Zr2NbSi2 (P4/mbm), -2.4% uniaxial strain along [110] by rev-vdW-DF2 -> density of states N(E) averaged over approximately E$_F$ ± 0.2 eV 0.423 states/eV per atom
Ta2WMoSe8 (P-6m2) by LDA (remark: doubtful: it includes the strain energy of another functional's geometry) -> formation energy per atom -0.7 eV per atom
ScHfIn$_4$ (F-43m) by PBEsol -> volume per atom 22 Å³ per atom
face-centered cubic Ar by HSE06+BSE -> exciton binding energy (lowest direct state) 2.472 eV, energy of the lowest optically active exciton 7.723 eV, energy at which optical absorption first reaches 10 per micrometre 7.488 eV, optical reflectivity at a wavelength of 589 nm 2.719 %, index of refraction n for 589 nm light 1.395, index of refraction n for 193 nm light 1.608; vs expt.: exciton binding energy = 2.1 eV (solid, single crystal, n=1 Frenkel exciton), refractive index = 1.29 (solid, at 488 nm, 60 K)
PtNi$_2$In (I-4m2) by r2SCAN -> formation energy per atom -0.2 eV per atom
FePt8 (I4/mmm) by r2SCAN -> crystallographic density D$_x$ 19.82 g/cm3, mean nearest-neighbour (NN) spacing 2.723 Å, lattice parameter a 8.329 Å, c-axis lattice parameter 3.904 Å, mean bond length between the Pt site and its 12 nearest neighbours 2.776 Å
CsHS (P2$_1$/m), lattice fixed to that of CsHSe by vdW-DF2 -> hole eff. mass (directional harmonic avg.) 1.262 m0
Mo3Te2S2 (C2/m) by PBEsol -> volume per atom 19 Å³ per atom
Ni$_3$PtAg$_5$ (Imm2), spin-unpolarized by PBEsol -> volume per atom 14 Å³ per atom
HfPtCuIn (P4$_2$22) by PET-OMat-S (machine-learned potential) -> maximum phonon frequency at Γ (simulation cell) 188.6 cm⁻¹, relative energy vs. F-43m ordering 101.0 meV per atom
CuCd$_2$ScTe$_4$ (I-42m) by GAM (remark: without LO-TO splitting) -> ω$_{max}$(Γ) 212 cm⁻¹
HfZr$_2$S$_6$ (P-31m) by MACE-MPA-0+D3(BJ) (machine-learned potential) -> B$_0$ 49 GPa
Kr (Fm-3m) by PBEsol (remark: doubtful) -> hole eff. mass (directional harmonic avg.) 2.847 m0
Au5SnSb (P4/mmm) by LDA -> density of states N(E) averaged over approximately E$_F$ ± 0.2 eV 0.423 states/eV per atom
y-Y$_2$Si$_2$O$_7$ by mBJ -> theoretical bandgap energy 7.1 eV
TaTiW$_2$ (P4/mmm) by optB86b-vdW (remark: doubtful: it includes the strain energy of another functional's geometry) -> relative energy vs. Fm-3m ordering 14.56 meV per atom